Computed values

With r2SCAN on HSE06 geometries, we obtain for Fe on Ga's site next to a vacancy of N in wurtzite GaN (P63mc) (charge 0, spin 2, about Cs symmetry, nucleus: Ga with 3 N at 1.94 to 1.96 Å, 3.05 Å from the atom with the most spin, mean of 2 alike) (remark: the isotropic part lacks core polarization; in a test radical the isotropic part was over 25% off the all-electron value) an isotropic ⁶⁹Ga hyperfine coupling a of -21.2 MHz and an axial ⁶⁹Ga hyperfine coupling b (A∥ = a + 2b) of -1.14 MHz.